At the DD-RSH-CAM level, Ca on In's site in ZnInGaO4 in R3m (remark: a charge may not be stable; the carriers may be the host's own; the host's gap may be too wide; this method missed its lab check) shows a charge-state transition level (0/+) referenced to the VBM of 1.63 eV and a charge-state transition level (0/+) under the CBM of 2.85 eV. According to LAK on r2SCAN geometries, AlSb:C (F-43m, N_C = 5.4×10²⁰ cm⁻³, 3.12% of Al sites) (periodic impurity array (q = 0), undoped r2SCAN+rVV10 latt. params., w/o SOC) (remark: not checked against measurements) has a shift of the lowest majority-spin component of the split CBM relative to the undoped CBM of -0.036 eV, a majority-spin spectral weight of the lowest CBM sublevel of 69 %, an energy change from undoped to doped crystal for the second-lowest majority-spin sublevel of the conduction band minimum of 0.124 eV and a majority-spin spectral weight of the second-lowest split conduction-band-edge level of 23 %. At the r2SCAN+rVV10 level, the reaction Si-O + CH3OH → Si-OCH3 + H-O of one molecule with one Si-O bond in amorphous HfSiO4 network (3 typical bonds, averaged) (remark: barely checked against measurements; a learned potential made the glass; probably about 0.2 eV too low, to judge by coupled cluster on molecules; the search is unsure in glasses with a metal; at some sites the attacked bond doesn't fully break; at some sites a higher saddle may lie on the way) shows a transition-state energy relative to the gas-phase molecule and pristine glass of 1.77 eV. At the r2SCAN-D4//ωB97X-D3(BJ) level, the gas-phase addition Mo((CH3)3CN)2(N(CH3)2)2 + N2H4 → Mo((CH3)3CNH)((CH3)3CN)(N(CH3)2)2(NH2NH) (remark: not checked against measurements) shows a 298 K activation enthalpy for the singlet channel measured from the separated-reactant asymptote of 77.9 kJ mol⁻¹. According to HSE06 on r2SCAN+rVV10 geometries, antipolar orthorhombic (Pbca) ZrO2 with Mg on 3.12% of the cation sites and W on 3.12% of the cation sites (stress-free, one quasi-random Zr30MgWO64 cell) (remark: not checked against measurements) has an energy relative to the polar orthorhombic Pca2_1 phase of -6.1 meV per formula unit. At the r2SCAN level, a Ga atom (bonded to 4 O; 3.56 Å from the defect) at an O vacancy holding one H (charge +1; as H on metal; the missing O was bonded to 2 Ga and 1 Zn; nearest metals Ga at 1.6 Å, Zn at 2.4 Å, Ga at 2.4 Å, Ga at 3.1 Å and Ga at 3.1 Å) in amorphous gallium-zinc oxide (2:1 Ga:Zn) (remark: not checked against measurements; a learned potential made the glass; without the cell's charged background, about 0.2 eV higher per unit of positive charge; with the core hole its sign may differ) shows a Ga 1s binding energy shift without final-state effects, relative to the Ga average in the defect-free film of 0.36 eV and an initial-state Ga 1s core-level shift (CLS) from the same atom's binding energy in the pristine structure of 0.04 eV. According to HISS, O-site vacancy in amorphous quaternary In–Ga–Zn–O, In:Ga:Zn = 4:1:1 (23 sampled electron trap sites, E_F at the CBM) (remark: a learned potential made the glass; not checked against measurements) has a proportion of sites with a stable charge of +2 of 61 % and a proportion of sites with a stable charge of 0 of 39 %. According to rev-vdW-DF2, the band of the rock of NH2 bonded to Si (the 3rd highest in wavenumber of 3 such; one mode per cell) at the reacting site after the step N-H* + Hf(NMe2)4 → N-Hf(NMe2)3* + HNMe2 on β-Si3N4(0001) with NH2 and NH coverages of 6.0 and 6.0 nm⁻² (1.5 nm² per periodic cell) (remark: not checked against measurements; the product may have lower forms) has an infrared intensity per cell for polarization perpendicular to the surface of 1.4 km/mol. At the LAK on r2SCAN geometries level, an O atom (bonded to 2 In and 2 Ga; 2.91 Å from the defect) at an O vacancy holding two H (charge +2; as one H on metal and a hydroxyl; the missing O was bonded to 4 In; nearest metals In at 2.1 Å, In at 2.2 Å, In at 2.5 Å, In at 2.6 Å and Ga at 3.6 Å) in amorphous In-Ga oxide (In:Ga = 2:1) (remark: such values missed their lab check; a learned potential made the glass) shows an electric quadrupole coupling constant C_Q of the O-17 nucleus of 3.01 MHz. At the PW6B95-D3(BJ)//ωB97X-D3(BJ) level, the reactant complex of the gas-phase abstraction MoOCl3 + SiCl3 → MoOCl2 + SiCl4 (triplet) (remark: not checked against measurements) shows an enthalpy relative to the separated reactants at 298 K of -55.3 kJ mol⁻¹. According to harmonic transition-state theory on RPBE//rev-vdW-DF2, the reaction Ru(acac)3* → Ru(acac)2* + acac* on Ru(10-15) precovered with 1.2 acac per nm² (1.69 nm² cell, acac: acetylacetonate) (remark: the barrier may be far too high, as the path may not begin at the reactant's lowest pose; may be too fast, as any rise to the separated fragments isn't counted; the reactant is unbound in this method, so this means little) has a 200 °C forward rate constant, log10(k/s⁻¹) of 13.0, a 300 °C forward rate constant, log10(k/s⁻¹) of 13.1 and a 400 °C forward rate constant, log10(k/s⁻¹) of 13.1. According to rev-vdW-DF2, C out-diffusion at Sc-terminated ScSi(010) (cell axes with c < a < b, C density 1.7 nm⁻², from the best site ≤ 2.15 Å beneath the surface to the best surface site) (remark: not checked against measurements; a host atom moved far off its site; run without spin, though it may be magnetic) has an overall energy barrier without zero-point correction of 1.33 eV, a zero-point vibrational energy (ZPVE) correction to the barrier height of 0.01 eV and a ν_0(300 °C) of 3.8e+12 s⁻¹. According to transition-state theory on r2SCAN+rVV10, Fe/Cu(111) (single adatom, B step, triangular microfacet) (remark: this method missed its lab check on barriers; the prefactor is assumed, and may be tenfold off) has an exchange rate per path for step descent at 25 °C of 4.3e+09 s⁻¹, an exchange rate per path for step descent at 100 °C of 1.5e+10 s⁻¹ and an exchange rate per path for step descent at 250 °C of 6.1e+10 s⁻¹. According to r2SCAN, a pair made of a B monovacancy and a Sn substitutional on B (V_B–Sn_B) in boron nitride in F-43m, No. 216 (lowest-energy structure on the migration pathway) (remark: not checked against measurements) has an Ω_rel for q = -2 with E_F at the valence-band maximum of 17.1 Å^3 and a trace of the relaxation volume tensor for q = -2, E_F at the CBM of 16.0 Å^3. According to rev-vdW-DF2, one gold atom adsorbed on a 1T-phase PtSe2 monolayer (non-reacted adsorption configuration) (remark: the same calculation in r2SCAN+rVV10 missed its lab check) has an energy required to remove the adatom from the surface to vacuum as a free atom of 1.47 eV. At the PBEsol ΔSCF on HSE06 geometries level, a Si atom (bonded to 1 H at 1.47 Å, 2 O at 1.64 to 1.68 Å and 1 N at 1.76 Å; bonded to the added H; 1.7 Å into the amorphous Si4O5N2 from the interface) at an O vacancy with added H (charge 0; spin moment 1 μB; 0.3 Å into the amorphous Si4O5N2 from the interface) in a stack of Si4O5N2 layer on the (001) surface of silicon (remark: atoms' shifts narrowly missed their lab check; one small model of the interface; the frozen core made Si's shifts 12% too large in test molecules; includes this model's interface dipole) shows a ΔE_init(Si 2p) relative to the mean binding energy inside the defect-free Si of 1.62 eV and a final-state relaxation part of the Si 2p chemical shift vs. the average line inside defect-free silicon of 1.39 eV. According to PBEsol ΔSCF on HSE06 geometries, a Si atom (bonded to 3 O at 1.63 to 1.64 Å; 1.5 Å from the defect's centre; 4.1 Å into the amorphous SiO2 from the interface) at an O vacancy (charge 0; 4.6 Å into the amorphous SiO2 from the interface) in a stack of SiO2/4H-SiC(1-100) interface (remark: atoms' shifts narrowly missed their lab check; one small model of the interface; the frozen core made Si's shifts 12% too large in test molecules) has a Si 2p core-level shift relative to the same atom in the defect-free structure of -0.80 eV, an initial-state component of the Si 2p CLS vs. the same atom in the defect-free cell of 0.02 eV and a screening part of the defect-induced Si 2p core-level shift (same atom, with vs. without the defect) of -0.82 eV. At the PBEsol ΔSCF on r2SCAN+rVV10 geometries level, a Si atom (in a molecule with no bond to the surface; bonded to N and 3 C; one of 2 alike) of intact adsorbed SiMe3(NHSiMe3) on hydroxylated α-Al2O3(0001) (15.3 bridging OH/nm²) (coverage = 0.73/nm2) (remark: its lab check passed, but had no case like this) shows a Si 2p3/2 core-level binding energy (CLBE, from the surface's pre-adsorption vacuum level, aligned to one measured peak) of 104.89 eV. At the HSE06 on r2SCAN+rVV10 geometries level, layered hexagonal GaN co-doped with 4.17 cat% Sr and 4.17 cat% Si, held flat (fully relaxed, single Ga44Sr2Si2N48 SQS) (remark: not checked against measurements) shows a valence-band maximum relative to that of the wurtzite phase, aligned at the anions of 0.28 eV and a conduction band edge position relative to the wurtzite conduction band edge, aligned at the anions of -0.11 eV. At the HSE06 level, oxygen vacancy near the GeO2/Ge(111) interface (4.7 Å from interface 1 in a-GeO2, coordinated by 2 Ge) (remark: one site in one model) shows a total spin magnetic moment (q = +1) of 1 μB, a closest Ge–Ge distance across the vacancy at charge +1 of 4.29 Å and a largest Hirshfeld atomic magnetic moment, on Ge, in charge state +1 of 0.61 μB. According to rev-vdW-DF2, Co(CH2CHCH2)(CO)3* → Co(CO)3* + CH2CHCH2* on H-precovered, Si-terminated CoSi2(111) (8.1 H/nm²) (slab cell with a surface area of 1.49 nm²) (remark: this method missed its lab check on clean surfaces' barriers; the layer has a lower arrangement that the search missed; a lower path may have been missed; any barrier to entering the layer is left out) has a saddle-point energy with respect to the gaseous reactant of -0.76 eV. At the PW6B95-D3(BJ)//ωB97X-D3(BJ) level, the gas-phase oxidative addition of HF to RhH(CO)3 to form RhH2F(CO)3 (remark: the same calculation in ωB97M-V missed its lab check on activation energies) shows a 298 K activation enthalpy for the singlet channel measured from the separated-reactant asymptote of 143.4 kJ mol⁻¹. At the r2SCAN+rVV10 level, the reaction Ti-O + HF → Ti-F + H-O of one molecule with one Ti-O bond in amorphous SrTiO3 network (at one 1.84 Å bond picked for a low product, with the attacked Ti bonded to 5 O, and the leaving O to 1 Ti and 4 Sr at angles of 89°, 95°, 105° and 159° to the bond) (remark: a learned potential made the glass; the molecule falls apart with no barrier; the attacked bond doesn't fully break) shows a theoretical cell bandgap at the Γ point after the reaction of 3.66 eV. According to RPBE, O diffusion along the Σ19 (116)[1-10] symmetric tilt grain boundary in bcc Mo (remark: the same calculation in r2SCAN missed its lab check) has an E_a along [1-10], with any defect formation energy included of 0.69 eV and an E_a along [33-1], with any defect formation energy included of 2.47 eV.